| formula | case | method | remark | energy change from the stoichiometric interface, relative to N2 and O2 at 0 K, uncorrected [eV per N replaced] |
|---|---|---|---|---|
| parallel-plate capacitor of wurtzite-type Al0.67Sc0.33N(0001) with both Pt(111) plates grounded | 8 cation planes thick, ordered alloy with zigzag chains of the rarer cation, fcc Pt strained to fit the film, abrupt single-domain model, with 1 N removed and 1 O added for each outermost cation at its top interface, polarized away from the top interface | spin-polarized r2SCAN+rVV10 on geometries relaxed without spin | not checked against measurements; includes any change in the interface's reconstruction | -3.21 |